Computed values

| crystal | space group | case | method | result |
|---|---|---|---|---|
| CdScAu2Si2 | P-6m2 | - | OFR2 | density of states within about 0.2 eV of the Fermi energy 0.314 states/eV per atom |
| Mn1 Ta1 V1 | Imma | - | r2SCAN+rVV10 | density of states within about 0.2 eV of the Fermi energy 0.820 states/eV per atom |
| TaPt2SSe5 | P3m1 | at 3 GPa | DFT (LDA) | density of states within about 0.2 eV of the Fermi energy 0.334 states/eV per atom |
| Mo1 Ti4 | C2/m | - | DFT-PBEsol | density of states within about 0.2 eV of the Fermi energy 1.381 states/eV per atom; arithmetic mean of the Voigt and Reuss shear moduli 47.87 GPa; Young's modulus (Voigt–Reuss–Hill average) 128.1 GPa; direction-averaged ωp 3.873 eV; ρ0λ averaged over transport directions 8.523 10⁻¹⁶ Ω m²; polycrystalline Poisson's ratio ν (Hill average) 0.338 |
| Pd1 Te2 | P-3m1 | - | r2SCAN+rVV10 | density of states within about 0.2 eV of the Fermi energy 0.456 states/eV per atom; average Fermi velocity 7.103 10⁵ m/s |
| Ba2As | I4/mmm | +1.5% biaxial strain in the (100) plane | DFT (r2SCAN) | density of states within about 0.2 eV of the Fermi energy 0.530 states/eV per atom; strain energy Es 3.630 meV/atom; mean in-plane stress σ∥ (positive = tensile) 1.028 GPa |
| Cd1 Ga4 | C2/m | - | DFT-PBEsol | density of states within about 0.2 eV of the Fermi energy 0.347 states/eV per atom; direction-averaged ωp 7.538 eV; ρ0λ averaged over transport directions 10.38 10⁻¹⁶ Ω m² |
| Mg1 Sc2 Zr1 | P4mm | - | WC | density of states within about 0.2 eV of the Fermi energy 1.209 states/eV per atom; average Fermi velocity 2.073 10⁵ m/s |